Calculated properties

Calculations on a kink in the step along [-111] on the (211) surface of W in Im-3m, no. 229 (unreconstructed, from the vicinal (15 5 8) surface with kinks 8.2 Å apart and terraces 10.7 Å wide, mean over the W atoms with 8 neighbours within 3.28 Å) with PBEsol yield an outward displacement from the bulk position normal to the vicinal surface of -0.17 Å, an average change from bulk in the lengths of bonds to neighboring atoms of -2.6 % and a centroid of the occupied d-projected DOS with respect to E_F of -2.25 eV.

Calculations on the (100) face of ZrO2 in P4_2/nmc, no. 137 (tetragonal structure, 18.0 Å slab, relaxed in the 1×1 cell, cut between atomic planes 1.80 Å apart, with Zr and O outermost on both sides, for the Zr atom 1.57 Å below the outermost atom) with r2SCAN (remark: may depend on the slab's thickness) yield an outward displacement from the ideal bulk position of 0.40 Å, an in-plane displacement from the bulk position of 0.68 Å, a partial charge from Bader analysis of 2.66 e and a d_min(Zr-O) of 2.032 Å.

With r2SCAN, we obtain for the (0001) face of ZnS in P6_3mc, no. 186 (wurtzite structure, 18.8 Å slab, relaxed in the 1×1 cell, cut between atomic planes 2.34 Å apart, with Zn outermost on one side and S on the other, on the side cut with S outermost, for the outermost S atom) (remark: may depend on the slab's thickness) an outward displacement from the ideal bulk position of 0.05 Å, an in-plane displacement from the bulk position of 0.00 Å, a partial charge from Bader analysis of -0.77 e and a d_min(S-Zn) of 2.32 Å.

Calculations on the A step (close-packed, with a square microfacet) on the Ti-ended (111) surface of TiN in Fm-3m, no. 225 (unreconstructed, one layer high, from the vicinal (113) surface with terraces 4.3 Å wide, second lowest-energy edge termination in PBEsol at midway chemical potentials, whose least coordinated atom is Ti with 3 neighbours, with 0.33 more N atoms per period than the crystal and its terraces would have, for the Ti atom with 5 neighbours within 2.53 Å) with PBEsol yield an outward displacement from the bulk position normal to the vicinal surface of -0.03 Å, an average change from bulk in the lengths of bonds to neighboring atoms of -0.3 % and a centroid of the occupied d-projected DOS with respect to E_F of -3.12 eV.

Calculations on the (110) face of Si2N2O in Cmc2_1, no. 36 (sinoite structure, axes c < b < a, 18.7 Å slab, relaxed in the 1×1 cell, cut between atomic planes 1.47 Å apart, with N outermost on both sides, for the N atom 1.14 Å below the outermost atom) with r2SCAN yield an outward displacement from the ideal bulk position of -0.02 Å, an in-plane displacement from the bulk position of 0.02 Å, a partial charge from Bader analysis of -2.32 e and a d_min(N-Si) of 1.673 Å.

With r2SCAN, we obtain for the (001) face of TiAl3 in I4/mmm, no. 139 (D022 structure, 17.1 Å slab, relaxed in the 1×1 cell, cut between atomic planes 2.14 Å apart, with Al outermost on one side and Ti and Al on the other, on the side cut with Ti and Al outermost, for the outermost Ti atom) (remark: r2SCAN probably overstates the clean faces' magnetism) an outward displacement from the ideal bulk position of -0.04 Å, an in-plane displacement from the bulk position of 0.00 Å, a partial charge from Bader analysis of 0.80 e, a d_min(Ti-Al) of 2.703 Å and an on-site magnetic moment m of 0.93 μB.

Calculations on the (100) face of BaSnO3 in Pm-3m, no. 221 (cubic perovskite structure, 16.5 Å slab, relaxed in the 1×1 cell, cut between atomic planes 2.07 Å apart, with Ba and O outermost on one side and Sn and O on the other, on the side cut with Sn and O outermost, for the outermost O atom) with r2SCAN (remark: may depend on the slab's thickness) yield an outward displacement from the ideal bulk position of -0.03 Å, an in-plane displacement from the bulk position of 0.00 Å, a partial charge from Bader analysis of -1.28 e and a d_min(O-Sn) of 2.067 Å.

Calculations on the (10-10) surface of MoP in P-6m2 (WC-type structure, 16.8 Å slab, relaxed in the 1×1 cell, cut between atomic planes 1.87 Å apart, with P outermost on one side and Mo on the other, on the side cut with Mo outermost, for the outermost P atom) with r2SCAN (remark: r2SCAN probably overstates the clean faces' magnetism) yield an outward displacement from the ideal bulk position of 0.87 Å, an in-plane displacement from the bulk position of 1.59 Å, a partial charge from Bader analysis of -0.71 e, a d_min(P-Mo) of 2.447 Å and an on-site magnetic moment m of 0.01 μB.

Calculations on the (101) surface of TiO2 in I41/amd (anatase structure, 17.6 Å slab, relaxed in the 1×1 cell, cut between atomic planes 1.18 Å apart, with O outermost on both sides, for the O atom 1.40 Å below the outermost atom) with r2SCAN (remark: may depend on the slab's thickness) yield an outward displacement from the ideal bulk position of 0.04 Å, an in-plane displacement from the bulk position of 0.12 Å, a partial charge from Bader analysis of -1.20 e and a d_min(O-Ti) of 1.928 Å.

Calculations on the (311) surface of RuAl in Pm-3m (16.2 Å slab, relaxed in the 1×1 cell, cut between atomic planes 0.45 Å apart, with Ru outermost on one side and Al on the other, on the side cut with Al outermost, for the Al atom 0.82 Å below the outermost atom) with r2SCAN (remark: r2SCAN probably overstates the clean faces' magnetism) yield an outward displacement from the ideal bulk position of -0.10 Å, an in-plane displacement from the bulk position of 0.10 Å, a partial charge from Bader analysis of 1.69 e, a d_min(Al-Ru) of 2.492 Å and an on-site magnetic moment m of 0.01 μB.

With r2SCAN, we obtain for the (01-12) face of Sb in R-3m, no. 166 (A7 structure, 15.8 Å slab, relaxed in the 1×1 cell, cut between atomic planes 2.92 Å apart, for the outermost Sb atom) (remark: may depend on the slab's thickness) an outward displacement from the ideal bulk position of -0.27 Å, an in-plane displacement from the bulk position of 0.33 Å, a partial charge from Bader analysis of -0.01 e and a minimum Sb-Sb distance of 2.876 Å.

Calculations on the open step along [11-2] on the (111) surface of NiSi2 (fluorite structure, unreconstructed, terrace ending in a whole Si-Ni-Si layer, one layer high, from the vicinal (597) surface with terraces 13.3 Å wide, lowest-energy edge termination in PBEsol at midway chemical potentials, whose least coordinated atom is Si with 5 neighbours, stoichiometric, for the Si atom with 9 neighbours within 2.80 Å) with PBEsol yield an outward displacement from the bulk position normal to the vicinal surface of 0.08 Å and an average change from bulk in the lengths of bonds to neighboring atoms of -0.1 %.

Calculations on the step along [-12-10] (that of faces tilted towards (0001)) on the (10-11) surface of Co in P63/mmc (unreconstructed, terrace ending in a close pair of planes, one layer high, from the vicinal (10-12) surface with terraces 5.5 Å wide, lowest-energy edge termination in PBEsol, whose least coordinated atom is Co with 7 neighbours, for the Co atom with 8 neighbours within 2.92 Å) with PBEsol yield an outward displacement from the bulk position normal to the vicinal surface of -0.04 Å, an average change from bulk in the lengths of bonds to neighboring atoms of -1.1 %, a centroid of the occupied d-projected DOS with respect to E_F of -2.08 eV and an on-site magnetic moment m of 1.80 μB.

With r2SCAN, we obtain for the (100) face of SiO2 in P4_2/mnm, no. 136 (rutile-type structure, 16.7 Å slab, relaxed in the 1×1 cell, cut between atomic planes 0.47 Å apart, with O outermost on both sides, for the O atom 1.65 Å below the outermost atom) an outward displacement from the ideal bulk position of 0.06 Å, an in-plane displacement from the bulk position of 0.12 Å, a partial charge from Bader analysis of -1.63 e and a d_min(O-Si) of 1.763 Å.

Calculations on the (101) surface of HfO2 in P21/c (baddeleyite structure, axes a < b < c, β = 100°, 16.8 Å slab, relaxed in the 1×1 cell, cut between atomic planes 1.10 Å apart, with O outermost on both sides, for the outermost O atom) with r2SCAN yield an outward displacement from the ideal bulk position of 0.14 Å, an in-plane displacement from the bulk position of 0.23 Å, a partial charge from Bader analysis of -1.26 e and a d_min(O-Hf) of 1.949 Å.

Calculations on the (001) face of RuO2 in P4_2/mnm, no. 136 (rutile-type structure, 15.5 Å slab, relaxed in the 1×1 cell, cut between atomic planes 1.55 Å apart, with Ru and O outermost on both sides, for the Ru atom 1.36 Å below the outermost atom) with r2SCAN yield an outward displacement from the ideal bulk position of 0.11 Å, an in-plane displacement from the bulk position of 0.00 Å, a partial charge from Bader analysis of 1.85 e and a d_min(Ru-O) of 1.912 Å.

With r2SCAN, we obtain for the (111) surface of AlN in F-43m (20.2 Å slab, relaxed in the 1×1 cell, cut between atomic planes 1.89 Å apart, with Al outermost on one side and N on the other, on the side cut with N outermost, for the Al atom 0.41 Å below the outermost atom) (remark: may depend on the slab's thickness) an outward displacement from the ideal bulk position of 0.00 Å, an in-plane displacement from the bulk position of 0.00 Å, a partial charge from Bader analysis of 2.41 e, a d_min(Al-N) of 1.829 Å and an on-site magnetic moment m of 0.02 μB.

Calculations on the (11-20) face of IrAl3 in P6_3/mmc, no. 194 (Na3As-type structure, 17.1 Å slab, relaxed in the 1×1 cell, cut between atomic planes 2.13 Å apart, with Ir and Al outermost on both sides, for the Al atom 2.19 Å below the outermost atom) with r2SCAN yield an outward displacement from the ideal bulk position of 0.09 Å, an in-plane displacement from the bulk position of 0.00 Å, a partial charge from Bader analysis of 1.90 e and a d_min(Al-Ir) of 2.554 Å.

Calculations on a kink in the step along [1-11] on the (110) surface of NiAl in Pm-3m, no. 221 (unreconstructed, from the vicinal (10 7 -2) surface with kinks 11.6 Å apart and terraces 8.5 Å wide, the sort of kink that has 0.5 more Al atoms than the crystal and its terraces would have, for the Al atom with 7 neighbours within 2.98 Å) with PBEsol yield an outward displacement from the bulk position normal to the vicinal surface of -0.12 Å and an average change from bulk in the lengths of bonds to neighboring atoms of -2.1 %.